Simulation summary

Q: What does r2SCAN give for Co3Ga4Ru (space group Pmmm, #47)?
A: The volume per atom is 12 Å3/atom.

Task: estimate the r2SCAN result for Al2NNb3 (space group P4132, #213).
Answer: compression modulus 208 GPa